Simulation summary

When the nitrogen–phosphorus complex (N_C–P_C) in 4H-silicon carbide (4H polytype, charge +1, spin 1/2, on the hexagonal site of C and the hexagonal site of C, about C1 symmetry, nucleus: Si with 4 C at 1.87 to 1.89 Å, 2.76 Å from the atom with the most spin) is calculated with DD-PBE0 on HSE06 geometries (remark: sensitive to the k-mesh), the net spin on the atom (in its Voronoi cell) is 0.045 electrons.
When niobium at the silicon position (Nb_Si) in low quartz (silica) (charge 0, spin 1/2, about C2 symmetry, nucleus: Si with 4 O at 1.61 Å, 3.22 Å from the atom with the most spin, mean of 2 alike) is calculated with DD-PBE0 on HSE06 geometries, the net spin on the atom (in its Voronoi cell) is 0.002 electrons.